DFT results

At the RPBE level, Cl at the Σ11 (113)[1-10] symmetric tilt grain boundary of fcc Cu (area per solute atom of 0.85 nm²) (remark: the same calculation in r2SCAN missed its lab check) shows a segregation energy at the most stable site, relative to a substitutional site in bulk Cu (negative = favorable segregation) of -0.42 eV.